formula & space group & case & functional & calculated smallest direct gap [eV] \\
\hline
Re₃S₄Cl & P-1, #2 & +3% biaxial (001) strain at constant perpendicular cell length & PBE0@PBE & 2.809 \\